DFT results

When K2Pb3(CO3)3F2 [P63/mmc] is calculated with r2SCAN+rVV10, the V_zz(K) is -2.42 ×10²¹ V/m², the electric field gradient asymmetry η at the potassium nucleus is 0.00, the K quadrupolar coupling constant C_Q (absolute value) is 3.53 MHz, the highest K NQR frequency is 1.77 MHz, the V_zz(F) is 7.09 ×10²¹ V/m² and the electric field gradient asymmetry η at the fluorine nucleus is 0.00. We ran r2SCAN on AgNb(AsO4)2 [P-3m1] and found that its V_zz(As) is -14.1 ×10²¹ V/m², its electric field gradient asymmetry η at the arsenic nucleus is 0.00, its As quadrupolar coupling constant C_Q (absolute value) is 106 MHz and its highest As NQR frequency is 52.9 MHz. We ran r2SCAN+rVV10 shifted to the HSE06 gap on SiAsSe3 [R-3] and found that its theoretical blueshift of the absorption onset from the bandgap is 0.44 eV, its energy at which direct absorption first reaches 10 per micrometre is 2.58 eV, its direct-transition absorption coefficient α(589 nm) is 0.65 per μm and its ideal solar cell efficiency η (thickness L = 0.5 μm, direct absorption) is 16.5 %. When BaSr4Ga2 [#65] is calculated with r2SCAN, the ω_p is 1.81 eV, the square root of the mean-square Fermi velocity is 2.66 ×10⁵ m/s, the ρ·λ is 46.1 ×10⁻¹⁶ Ω m², the ħω_p,min is 1.69 eV, the max. plasma freq. is 1.91 eV and the resistivity × MFP along the best axis is 41.7 ×10⁻¹⁶ Ω m². We ran r2SCAN on Y5PdGa2 [Pbam] and found that its average Bader volume of Y is 18.8 Å^3, its average Bader volume of Pd is 37.7 Å^3 and its average Bader volume of Ga is 36.9 Å^3. We ran r2SCAN on dibarium trisilicate (Ba2Si3O8) [#4] and found that its electron effective mass at 10° from the c axis is 0.44 m_0, its effective mass of electrons at an angle of 10° to the normal of the (100) plane is 0.49 m_0 and its b-axis electron effective mass is 0.52 m_0. When La2RhIr [#11] is calculated with r2SCAN, the average volume per atom is 23.7 Å³/atom. We ran r2SCAN+rVV10 on Nd4N2Te3 [Pnma] and found that its Te 5p PDOS per atom integrated over occupied states is 4.6 and its mean energy of the filled tellurium 5p states measured from the valence band edge is -2.43 eV. When CoPt6Cu [#123] is calculated with r2SCAN, the elastic constant C11 is 328 GPa, the elastic constant C12 is 203 GPa, the elastic constant C13 is 202 GPa, the elastic constant C33 is 328 GPa, the elastic constant C44 is 108 GPa and the elastic constant C66 is 111 GPa. When TlIn2TiBr6 [#2] is calculated with HSE06, the theoretical energy band gap is 2.11 eV. We ran r2SCAN on IrZn15 [#187] and found that its average Bader volume of Ir is 20.2 Å^3 and its average Bader volume of Zn is 13.5 Å^3. When Ba2AlSnTe5 [#36] is calculated with r2SCAN+rVV10, the average Bader volume of Ba is 28.3 Å^3, the average Bader volume of Al is 9.2 Å^3, the average Bader volume of Sn is 23.9 Å^3 and the average Bader volume of Te is 45.5 Å^3.